First-principles data

According to DFT-r2SCAN, a Zn atom (bonded to 4 O; 3.95 Å from the defect) at an O vacancy holding one H (charge +1; as H on metal; the missing O was bonded to 2 In, 1 Ga and 1 Zn; nearest metals Zn at 2.1 Å, Ga at 2.2 Å, In at 2.6 Å, In at 2.7 Å and Ga at 3.3 Å) in amorphous InGaZnO4 of low density (4.75 g/cm³) (remark: not checked against measurements; a learned potential made the glass; without the cell's charged background, about 0.2 eV higher per unit of positive charge; with the core hole its sign may differ) has an initial-state Zn 1s core-level shift (CLS) from the mean Zn binding energy in the defect-free film of -0.15 eV and a Zn 1s binding energy shift without final-state effects, relative to the same atom in the absence of the defect of 0.08 eV.